Calculated properties

amorphous oxide of In and Zn in the atomic ratio 5:1, In atom (with a share of the trapped electrons; neighbours O at 2.02, 2.16 and 2.29 Å; nearest metal In at 2.89 Å; 2.79 Å from the defect) at interstitial H (charge -1; as a hydroxyl; nearest metals Zn at 2.6 Å, In at 2.6 Å, In at 2.7 Å, In at 2.8 Å and In at 2.8 Å) | LAK on r2SCAN geometries (remark: such values missed their lab check, which had only other elements; a learned potential made the glass; it may ionize in a larger cell; metals trap two of the electrons, and in HSE06 such forms are almost never as stable as charge +1; includes a lasting rearrangement of the glass) | ¹¹⁵In quadrupole coupling C_Q (eQV_zz/h): -428 MHz | η (EFG): 0.73